Simulation summary

Carbon at an interstitial site in monoclinic Ga$_2$O$_3$ (net spin 0 μB at charge +2 and 1 μB at charge +1) was studied in DD-r²SCAN (remark: one charge is never the lowest (negative U)), where its mass-weighted lattice relaxation ΔQ between the +2 and +1 charge states equals 2.37 amu^½ Å and its maximum ionic displacement between the +2 and +1 charge states equals 0.15 Å. Within r²SCAN, oxygen at the nitrogen position in β-Si$_3$N$_4$ (on the N site with 3 Si neighbours at a mean 1.74 Å, net spin 1 μB at charge -2 and 0 μB at charge -3, in a metastable form at charge -3) (remark: it has rearranged away from the named sites; one charge is never the lowest (negative U)) is found to have a mass-weighted lattice relaxation ΔQ between the -2 and -3 charge states of 1.85 amu^½ Å and a maximum ionic displacement between the -2 and -3 charge states of 0.18 Å. Within HSE, substitutional selenium complexed with substitutional antimony in Si (net spin 0 μB at charge +1 and 1 μB at charge 0) (remark: it has rearranged away from the named sites) is found to have a mass-weighted lattice relaxation ΔQ between the +1 and 0 charge states of 0.91 amu^½ Å and a maximum ionic displacement between the +1 and 0 charge states of 0.09 Å. Within DD-r²SCAN, an oxygen monovacancy in HfO$_2$ (Pca2$_1$, #29) (on the O site with 4 Hf neighbours at a mean 2.18 Å, net spin 1 μB at charge +1 and 0 μB at charge 0, in a metastable form at charge +1) is found to have a mass-weighted lattice relaxation ΔQ between the +1 and 0 charge states of 3.18 amu^½ Å and a maximum ionic displacement between the +1 and 0 charge states of 0.11 Å. Interstitial O in wurtzite GaN (P63mc) (net spin 1 μB at charge -1 and 0 μB at charge -2, in a metastable form at charge -1) was studied in DD-r²SCAN (remark: one charge is never the lowest (negative U)), where its mass-weighted lattice relaxation ΔQ between the -1 and -2 charge states equals 2.72 amu^½ Å and its maximum ionic displacement between the -1 and -2 charge states equals 0.24 Å. Within HSE, lead at the silicon position in alpha-quartz SiO$_2$ (net spin 0 μB at charge 0 and 1 μB at charge -1) is found to have a mass-weighted lattice relaxation ΔQ between the 0 and -1 charge states of 5.24 amu^½ Å and a maximum ionic displacement between the 0 and -1 charge states of 0.51 Å. Within DD-r²SCAN, germanium at the nitrogen position in AlN (net spin 2 μB at charge +3 and 3 μB at charge +2) (remark: one charge is never the lowest (negative U)) is found to have a mass-weighted lattice relaxation ΔQ between the +3 and +2 charge states of 5.81 amu^½ Å and a maximum ionic displacement between the +3 and +2 charge states of 0.62 Å. Within r²SCAN, Ag on Si's site in 4H-SiC (P63mc) (on the hexagonal site of Si, net spin 2 μB at charge -1 and 1 μB at charge -2) (remark: the spin is unsure) is found to have a mass-weighted lattice relaxation ΔQ between the -1 and -2 charge states of 0.67 amu^½ Å and a maximum ionic displacement between the -1 and -2 charge states of 0.04 Å.